First-principles data

With MS-PBEl, we obtain for the Ba-Ga compound Ba4Ga in I4/m a N(E) within ~0.4 eV of EF of 1.002 states/eV per atom.

Calculations on a neutral vacant S site (Va_S) in scandium sulfide (Sc3S2) in R-3m (35 atoms per supercell) with DFT-r2SCAN yield a N(E) within ~0.4 eV of EF of 0.778 states/eV per atom.

Calculations on Ti3NTe in Cmcm with MS0 yield a N(E) within ~0.4 eV of EF of 0.669 states/eV per atom.

Calculations on LaRh2B2N in I4/mmm with DFT-HSE06 yield a N(E) within ~0.4 eV of EF of 0.129 states/eV per atom.

Calculations on Ag replacing Mg (Ag_Mg) in Mg-Sc-Au compound MgSc2Au in P4/mmm (1 out of 8) with DFT-PBEsol yield a N(E) within ~0.4 eV of EF of 0.758 states/eV per atom.

Calculations on barium hafnium arsenide (BaHfAs2) in R-3m with WC yield a N(E) within ~0.4 eV of EF of 0.204 states/eV per atom.

With DFT-HSE06, we obtain for Bi replacing Sn (Bi_Sn) in tin telluride (SnTe2) in I4/mmm (1 out of 10) a N(E) within ~0.4 eV of EF of 0.455 states/eV per atom.

Calculations on Cr replacing Ti (Cr_Ti) (12-fold site) in titanium telluride (Ti5Te4) in I4/m (1 out of 15) with r2SCAN+rVV10 yield a N(E) within ~0.4 eV of EF of 0.757 states/eV per atom.

Calculations on Ti replacing Nb (Ti_Nb) in Nb-Fe-Sn compound Nb6FeSn in Pm-3 (1 out of 24) with DFT-PBEsol (remark: doubtful) yield a N(E) within ~0.4 eV of EF of 0.974 states/eV per atom, a spin polarization around the Fermi energy of 1.11 %, a total spin magnetic moment of the cell of 0.279 μ_B and a largest atomic spin magnetic moment of 1.197 μ_B.

Calculations on Bi substituting for Se (next to 2 Ta and 1 W) in TaWS3Se in P1 (1 in 4) with DFT (LDA) yield a N(E) within ~0.4 eV of EF of 0.396 states/eV per atom.

With optB88-vdW, we obtain for yttrium rhodium silicide (YRh6Si4) in P-6m2 a N(E) within ~0.4 eV of EF of 0.374 states/eV per atom.

With PBEsol+SOC, we obtain for rock-salt ZrN a N(E) within ~0.4 eV of EF of 0.331 states/eV per atom.

Calculations on the neutral Ga self-interstitial (Ga_i) in barium gallium silicide (Ba2GaSi3) in Fmmm (24 atoms per supercell) with DFT-PBEsol yield a N(E) within ~0.4 eV of EF of 0.513 states/eV per atom.

Calculations on Hf replacing Ta (Hf_Ta) (site 2 of 2) in tantalum titanium carbide (Ta4TiC5) in R-3m (1 out of 16) with DFT-HSE06 yield a N(E) within ~0.4 eV of EF of 0.252 states/eV per atom.

Calculations on Ag substituting for Mg (next to 2 Au, 4 Mg and 6 Pt) in Mg6Pt5Au in P2/m (1 in 12) with DFT-HSE06 yield a N(E) within ~0.4 eV of EF of 0.186 states/eV per atom.

Calculations on the V-Pd-Sn compound VPd9Sn2 in P4/mmm with AM05 yield a N(E) within ~0.4 eV of EF of 0.593 states/eV per atom, a spin polarization around the Fermi energy of 41.34 % and a largest atomic spin magnetic moment of 1.038 μ_B.

Calculations on the Sr-Ca-Zn-Sn compound Sr2CaZn3Sn4 in C222 with optPBE-vdW yield a N(E) within ~0.4 eV of EF of 0.290 states/eV per atom.

With PBEsol+D3(BJ), we obtain for Ge2Si3C3 in Pm a N(E) within ~0.4 eV of EF of 0.176 states/eV per atom.

With SOGGA, we obtain for N replacing C (N_C) in SnSi3CGe3 in Pmm2 (1 out of 4) a N(E) within ~0.4 eV of EF of 0.175 states/eV per atom.

With rev-vdW-DF2, we obtain for Sc replacing Zr (Sc_Zr) (site 1 of 3) in Zr5P2Se4 in C2/m (1 out of 15) a N(E) within ~0.4 eV of EF of 0.403 states/eV per atom.

With DFT-PBEsol, we obtain for the V-Cu-Au compound VCuAu in Ama2 a N(E) within ~0.4 eV of EF of 0.954 states/eV per atom.

Calculations on a neutral Cu vacancy (6-fold site) in Mn3Cu3Se8 in R-3m (28-atom cell) with DFT-r2SCAN yield a N(E) within ~0.4 eV of EF of 0.512 states/eV per atom, a spin polarization around the Fermi energy of 40.33 %, a total spin magnetic moment of the cell of 17.18 μ_B and a largest atomic spin magnetic moment of 3.588 μ_B.

In experiments on Mn3B4 (orthorhombic, Immm), the ordered moment is 0.44 μB (for Mn, 4.2 K, Mn II site). Calculations on manganese boride (Mn3B4) in C2/m with BEEF-vdW yield a N(E) within ~0.4 eV of EF of 0.518 states/eV per atom, a spin polarization around the Fermi energy of 13.07 % and a largest atomic spin magnetic moment of 2.086 μ_B.

Calculations on vanadium replacing Cr in Cr-Ga compound Cr4Ga in I4/m (12.5% V substitution) with mBEEF (remark: doubtful: the average over energy may be far from the value at the Fermi level itself, and can even change the other way) yield a N(E) within ~0.4 eV of EF of 0.705 states/eV per atom.

Calculations on palladium cobalt nickel antimonide (Pd2CoNiSb8) in P-1 with DFT-HSE06 yield a N(E) within ~0.4 eV of EF of 0.329 states/eV per atom and an enthalpy of mixing ΔH_mix from the P21/c end members PdNiSb4 and PdCoSb4 of -0.203 meV per atom.

Calculations on Bi replacing Hf (Bi_Hf) (site 1 of 2) in hafnium tantalum selenide (Hf4TaSe10) in P-3m1 (25% Bi substitution) with r2SCAN+D3(BJ) yield a N(E) within ~0.4 eV of EF of 0.280 states/eV per atom.

Calculations on neutral vanadium on the Zr site in a sheet of zirconium vanadium selenide (Zr2VSe6) (36 atoms per supercell) with DFT-r2SCAN yield a N(E) within ~0.4 eV of EF of 0.373 states/eV per atom, a spin polarization around the Fermi energy of 73.37 %, a total spin magnetic moment of the cell of 5.447 μ_B and a largest atomic spin magnetic moment of 1.488 μ_B.

With HISS, we obtain for neutral Sc on the Zn site (Sc_Zn) in Sc-Zn-Ga compound Sc3Zn2Ga in P4/mmm (24 atoms per supercell) a N(E) within ~0.4 eV of EF of 0.615 states/eV per atom.

With r2SCAN+SOC, we obtain for a neutral vacant La site (Va_La) (site 2 of 2) in La6P5S in C2/m (36 atoms per supercell) a N(E) within ~0.4 eV of EF of 0.136 states/eV per atom.

With MS-B86bl, we obtain for Te replacing Se (Te_Se) (site 3 of 3) in TiMo3S5Se3 in P3m1 (1 out of 9) a N(E) within ~0.4 eV of EF of 0.135 states/eV per atom.

With DFT-HSE06, we obtain for a neutral Si vacancy in PdNi2Si2 in P4/mbm (30-atom cell) a N(E) within ~0.4 eV of EF of 0.214 states/eV per atom.

With r2SCAN+SOC, we obtain for neutral Se on the As site (Se_As) in Y6SiAs2Se3 in C2/m (36 atoms per supercell) a N(E) within ~0.4 eV of EF of 0.291 states/eV per atom.